PBEsol ΔSCF on r2SCAN geometries gives Cl on O's site next to N on O's site in α-Al2O3 (space group R-3c) (charge +2, atom: Cl with 1 N at 1.80 Å and 3 Al at 2.14 to 2.30 Å, part of the defect) (remark: such values missed their lab check, which had only other elements; less sure, as charge may have moved towards the hole) a Cl 2p BE shift referenced to the chlorine-on-oxygen defect with charge +1 of 1.81 eV. HSE06 ΔSCF on r2SCAN geometries predicts that the (F_O + Cl_O) complex in baddeleyite (ZrO₂) (charge +2, on the O site with 3 Zr at 2.05 to 2.16 Å, atom: Cl with 5 Zr at 2.44 to 3.29 Å, 8 O at 2.64 to 3.03 Å and 1 F at 2.71 Å, part of the defect) (remark: such values missed their lab check, which had only other elements) has a Cl 2p BE shift referenced to the chlorine-on-oxygen defect with charge +1 of 0.20 eV. r2SCAN ΔSCF gives the (O_Se + Cl_Se) complex in 2H-WSe₂ (2H polytype, at the measured lattice, charge +1, atom: Cl with 3 W at 2.49 Å and 1 O at 2.72 Å, part of the defect) (remark: such values missed their lab check, which had only other elements) a Cl 2p BE shift referenced to the chlorine-on-selenium defect with charge +1 of -0.16 eV, an initial-state component of the Cl 2p XPS chemical shift, referenced to chlorine substituting for selenium in the +1 charge state of -0.16 eV and a final-state contribution to the Cl 2p core-level shift relative to Cl on the Se site in charge state +1 of 0.00 eV. PBEsol ΔSCF on r2SCAN geometries gives the (O_S + Cl_S) complex in molybdenite (MoS₂) (space group P6₃/mmc, hexagonal) (2H polytype, at the measured lattice, charge +1, atom: Cl with 3 Mo at 2.48 Å, 1 O at 2.74 Å and 6 S at 3.18 Å, part of the defect) (remark: such values missed their lab check, which had only other elements) a Cl 2p BE shift referenced to the chlorine-on-sulfur defect with charge +1 of -0.14 eV. HSE06 ΔSCF on r2SCAN geometries gives the (Clᵢ + Bi_Si) complex in Si (charge 0, atom: Cl with 1 Si at 2.09 Å and 1 Bi at 2.71 Å, part of the defect) (remark: such values missed their lab check, which had only other elements; one k-point can split like atoms by about 0.3 eV) a ΔEB(Cl 2p) relative to Cl_i (q = +1) of -1.53 eV.